At the DFT-LDA level, a neutral W monovacancy (next to 4 Ga and 6 Si) in W<sub>2</sub>GaSi<sub>3</sub> (P4mm) (pure-element reservoirs, 24-atom supercell) (remark: doubtful: it includes the strain energy of another functional's geometry) shows an energy of formation of 3.12 eV.